DFT results

Li2OsCl6 (space group R-3), 2D sheet, layer number N = 1; LDA (remark: doubtful: it includes the strain energy of another functional's geometry); ΔHf: -1.20 eV/atom
ZrTaCoNi3 (space group R3m); PBEsol; ΔHf: -0.31 eV/atom
AgAuP2O4 (space group Pm); OFR2 (remark: doubtful: it includes the strain energy of another functional's geometry); ΔHf: -1.08 eV/atom
Ba6SnGeO2 (space group Fm-3m); LDA; ΔHf: -1.57 eV/atom
ordered In0.875Ga0.125Se (space group R3m); rVV10; ΔHf: -0.48 eV/atom
AuSnBi (space group F-43m); PET-OMAD-S (machine-learned potential); ΔHf: -0.07 eV/atom
Pb8Cd2Te3SSe6 (space group Pm); PET-OMat-S (machine-learned potential); ΔHf: -0.49 eV/atom
V5Sb4 (space group I4/m); PBEsol; ΔHf: -0.17 eV/atom